Computed values

InGa3As2Bi2 in Amm2
functional: HSE06 hybrid DFT
N(E) within ~0.2 eV of E_F: 0.015 states/eV per atom

PdV2 in P4/nmm, #129, at 6 GPa
functional: SCAN
N(E) within ~0.2 eV of E_F: 0.844 states/eV per atom

In2GaAsBi2 in Imm2, #44
functional: TASK
N(E) within ~0.2 eV of E_F: 0.026 states/eV per atom

Sn3Ag in R-3m, #166
functional: optB88-vdW
N(E) within ~0.2 eV of E_F: 0.572 states/eV per atom
mean magnitude of the group velocity on the Fermi surface: 9.383 10⁵ m/s